Computed values

yttrium trihydride (YH3) in Pm-3m, no. 221 / PET-OMat-S (machine-learned potential) / shear modulus (Hill average): 15.21 GPa / Young's modulus (Hill average): 40.08 GPa / elastic constant C11: 101.0 GPa / elastic constant C12: 4.37 GPa / elastic constant C44: 5.15 GPa
ScBN2 in P4/mmm / GGA-PBEsol / bulk modulus: 218 GPa
NiZr6Te2 in P-62m, no. 189 / LAK / density of states within about 0.2 eV of the Fermi level: 0.495 states/eV per atom
LiMg in Pm-3m, no. 221, on the lattice of MgAg / LAK / density of states within about 0.2 eV of the Fermi level: 0.367 states/eV per atom / mean Fermi velocity: 9.891 10⁵ m/s